| Crystal | Space group | Functional | Calculated density [g cm⁻³] | E_hull (compound itself excluded from the hull) [meV per atom] | Cohesive energy per atom [eV atom⁻¹] | Density of states at the Fermi level [per eV per atom] |
|---|---|---|---|---|---|---|
| Mg₃Pd₂Te₇ | No. 164 | r2SCAN+rVV10 | 6.46 | 116 | 3.23 | 0.48 |